Simulation summary

[PBE] anti-CdI2-type ditungsten carbide (remark: doubtful: it includes the strain energy of another functional's geometry): energy relative to the Pbcn structure = 70.67 meV/atom
[PBE+D3(BJ)] In₂SeS (space group P-6m2, no. 187), ε_biax = +1% in the (0001) plane: energy relative to the unstrained cell = 1.072 meV/atom, mean in-plane stress, positive in tension = 0.803 GPa
[HSE06@PBE] SnSi₅C₆ (space group P3m1, no. 156), at a pressure of 4.5 GPa: computed smallest direct gap = 3.332 eV
[PBEsol] cubic diamond (carbon), +3% [001] uniaxial strain: energy relative to the unstrained cell = 15.82 meV/atom, uniaxial stress, positive in tension = 30.42 GPa